amorphous InGaZnO4, O atom (of those within 4 Å) whose 1s level changes most at an O vacancy (charge +2) / LAK with a full core hole on r2SCAN geometries (remark: such values missed their lab check; a learned potential made the glass; some sites include a lasting rearrangement of the glass) / mean O K-edge centroid energy for O bonded to 1 In, 1 Ga and 2 Zn (9 sites, 528–548 eV window, 1 eV broadening, calibrated against the experimental ZnO peak) 538.34 eV / O K-edge XAS centroid (528–548 eV, 1 eV broadening, calibrated to the measured ZnO peak), averaged over the 3 sites bonded to 1 In and 2 Zn 538.43 eV / O K-edge XANES onset energy shift with respect to the same atom in the defect-free host, 64-site average -0.07 eV / lowest value over 64 sites of the oxygen K-edge X-ray absorption onset shift, referenced to the same atom without the defect -0.96 eV / ΔE_onset (O K-edge XAS, same atom with defect minus without, max over 64 sites) 1.01 eV / 1σ width of the distribution of O K-edge absorption onset shifts over 64 sites 0.34 eV
Ga2O3 (amorphous), O atom (of those within 4 Å) whose 1s level changes most at an O vacancy (charge +2) / r2SCAN with half a core hole (remark: such values missed their lab check; a learned potential made the glass; some sites aren't minima in HSE06; some sites include a lasting rearrangement of the glass) / O K-edge NEXAFS centroid position over 528–548 eV, highest among 16 sites, after broadening by 1 eV and aligning to the peak measured for ZnO 539.62 eV / 1σ spread of the O K-edge absorption centroid over 16 sites 0.19 eV / O K-edge XANES onset energy shift with respect to the same atom in the defect-free host, 16-site average 0.02 eV / lowest value over 16 sites of the oxygen K-edge X-ray absorption onset shift, referenced to the same atom without the defect -0.43 eV / ΔE_onset (O K-edge XAS, same atom with defect minus without, max over 16 sites) 0.62 eV / 1σ width of the distribution of O K-edge absorption onset shifts over 16 sites 0.33 eV
amorphous oxide with a metal composition of In:Ga:Zn = 1:3:2, O atom (of those within 4 Å) whose 1s level changes most at an O vacancy (charge +2) / LAK with a full core hole on r2SCAN geometries (remark: such values missed their lab check; a learned potential made the glass; some sites include a lasting rearrangement of the glass) / O K-edge XAS centroid (528–548 eV, 1 eV broadening, calibrated to the measured ZnO peak, averaged over the 3 O sites bonded to 3 Ga) 538.58 eV / mean O K-edge centroid energy for O bonded to 1 In, 2 Ga and 1 Zn (3 sites, 528–548 eV window, 1 eV broadening, calibrated against the experimental ZnO peak) 538.61 eV / O K-edge XANES onset energy shift with respect to the same atom in the defect-free host, 16-site average -0.14 eV / lowest value over 16 sites of the oxygen K-edge X-ray absorption onset shift, referenced to the same atom without the defect -1.45 eV / ΔE_onset (O K-edge XAS, same atom with defect minus without, max over 16 sites) 0.75 eV / 1σ width of the distribution of O K-edge absorption onset shifts over 16 sites 0.66 eV
amorphous In-Ga-Zn oxide (In:Ga:Zn = 4:1:1), hydroxyl's O at interstitial H (charge +1) / LAK with a full core hole on r2SCAN geometries (remark: such values missed their lab check; a learned potential made the glass; some sites aren't minima in HSE06; some sites include a lasting rearrangement of the glass) / O K-edge XAS centroid (528–548 eV, 1 eV broadening, calibrated to the measured ZnO peak), averaged over the 5 sites bonded to 2 In and 1 Zn 539.37 eV / O K-edge XAS centroid (528–548 eV, 1 eV broadening, calibrated to the measured ZnO peak, averaged over the 5 O sites bonded to 3 In) 539.30 eV / O K-edge XANES onset energy shift with respect to the same atom in the defect-free host, 16-site average 2.02 eV / lowest value over 16 sites of the oxygen K-edge X-ray absorption onset shift, referenced to the same atom without the defect 1.22 eV / ΔE_onset (O K-edge XAS, same atom with defect minus without, max over 16 sites) 2.44 eV / 1σ width of the distribution of O K-edge absorption onset shifts over 16 sites 0.35 eV
amorphous In-Ga oxide (In:Ga = 3:1), hydroxyl's O at interstitial H (charge +1) / LAK with a full core hole on r2SCAN geometries (remark: such values missed their lab check; a learned potential made the glass; some sites aren't minima in HSE06; some sites include a lasting rearrangement of the glass) / normalized first moment of the O K-edge absorption spectrum over 528–548 eV (1 eV broadening, calibrated to the measured ZnO peak, 16-site average) 539.34 eV / lowest O K-edge XAS centroid among 16 sites (528–548 eV window, 1 eV broadening, aligned to the experimental peak of ZnO) 538.90 eV / O K-edge NEXAFS centroid position over 528–548 eV, highest among 16 sites, after broadening by 1 eV and aligning to the peak measured for ZnO 540.31 eV / 1σ spread of the O K-edge absorption centroid over 16 sites 0.39 eV / O K-edge XAS centroid (528–548 eV, 1 eV broadening, calibrated to the measured ZnO peak), averaged over the 4 sites bonded to 2 In and 1 Ga 539.59 eV / O K-edge XAS centroid (528–548 eV, 1 eV broadening, calibrated to the measured ZnO peak, averaged over the 9 O sites bonded to 3 In) 539.22 eV
amorphous oxide with a metal composition of In:Ga:Zn = 2:1:1, random O atom, free of defects / r2SCAN with a full core hole (remark: such values missed their lab check; a learned potential made the glass) / O K-edge XAS centroid (528–548 eV, 1 eV broadening, calibrated to the measured ZnO peak, averaged over the 5 O sites bonded to 4 In) 538.25 eV / O K-edge XAS centroid (528–548 eV, 1 eV broadening, calibrated to the measured ZnO peak), averaged over the 3 sites bonded to 1 In and 2 Ga 538.63 eV
amorphous In-Ga-Zn oxide (In:Ga:Zn = 2:2:1), random O atom, defect-free / r2SCAN with a full core hole (remark: such values missed their lab check; a learned potential made the glass) / O K-edge XAS centroid (528–548 eV, 1 eV broadening, calibrated to the measured ZnO peak), averaged over the 7 sites bonded to 2 In and 1 Ga 538.28 eV / O K-edge XAS centroid (528–548 eV, 1 eV broadening, calibrated to the measured ZnO peak), averaged over the 3 sites bonded to 3 In and 1 Zn 538.51 eV / O K-edge XAS centroid (528–548 eV, 1 eV broadening, calibrated to the measured ZnO peak), averaged over the 4 sites bonded to 1 In and 2 Ga 538.50 eV / mean O K-edge centroid energy for O bonded to 1 In, 1 Ga and 1 Zn (6 sites, 528–548 eV window, 1 eV broadening, calibrated against the experimental ZnO peak) 538.46 eV
non-crystalline In-Ga oxide of metal composition In:Ga = 1:1, O atom (of those within 4 Å) whose 1s level changes most at an O vacancy (charge +2) / r2SCAN with a full core hole (remark: such values missed their lab check; a learned potential made the glass; some sites include a lasting rearrangement of the glass) / normalized first moment of the O K-edge absorption spectrum over 528–548 eV (1 eV broadening, calibrated to the measured ZnO peak, 16-site average) 538.53 eV / lowest O K-edge XAS centroid among 16 sites (528–548 eV window, 1 eV broadening, aligned to the experimental peak of ZnO) 538.05 eV / O K-edge NEXAFS centroid position over 528–548 eV, highest among 16 sites, after broadening by 1 eV and aligning to the peak measured for ZnO 539.25 eV / 1σ spread of the O K-edge absorption centroid over 16 sites 0.31 eV / O K-edge XAS centroid (528–548 eV, 1 eV broadening, calibrated to the measured ZnO peak), averaged over the 4 sites bonded to 2 In and 1 Ga 538.42 eV / O K-edge XAS centroid (528–548 eV, 1 eV broadening, calibrated to the measured ZnO peak), averaged over the 6 sites bonded to 1 In and 2 Ga 538.82 eV